DFT results

ωB97X-D3(BJ) predicts that gaseous SnF(OH)3⁺ (doublet, cation of: fluorotrihydroxotin) has a Sn–F distance of 1.861 angstrom, a shortest center-to-ligand Sn-O distance of 1.885 angstrom, a maximum centre-to-ligand Sn–O distance of 1.997 angstrom, a smallest fluorine–tin–oxygen angle of 109 degrees, a largest F–Sn–O bond angle of 123 degrees and a smallest O–Sn–O bond angle of 69 degrees. ωB97X-D3(BJ) gives gaseous SnF2Cl⁺ (singlet, cation of: chlorodifluorotin) a centre-to-ligand Sn–F distance of 1.845 angstrom, a Sn–Cl distance of 2.195 angstrom, an angle Cl-Sn-F of 124 degrees and a fluorine–tin–fluorine angle of 112 degrees. ωB97X-D3(BJ) gives gaseous SnFCl (name: chlorofluorotin) a Sn–F distance of 1.936 angstrom, a Sn–Cl distance of 2.346 angstrom and an angle Cl-Sn-F of 96 degrees. PBE0-D3(BJ) gives gaseous SnF2(OH)2 a Sn-F bond length (central atom to ligand) of 1.901 angstrom, a Sn-O bond length (central atom to ligand) of 1.924 angstrom, an IAO charge on the central Sn of 2.05 e and a QTAIM charge on the central Sn of 2.59 e.